Calculated properties

When a Cu substitutional on Si in 4H-carborundum [P6_3mc, #186] (4H polytype, charge -1, spin 1, on the hexagonal site of Si, about C3v symmetry, nucleus: C with 3 Si at 1.84 to 1.85 Å and 1 Cu at 2.02 Å, 2.02 Å from the atom with the most spin, mean of 3 alike) is calculated with HSE06 (remark: not fully relaxed), the smallest-magnitude principal value of the ¹³C hyperfine tensor is 16.5 MHz, the middle principal component of the carbon-13 HFC tensor (ordered by magnitude) is 19.4 MHz, the largest-magnitude principal value of the ¹³C hyperfine tensor is 61.6 MHz and the core spin-polarisation contribution to the ¹³C Fermi contact term is -17.7 MHz.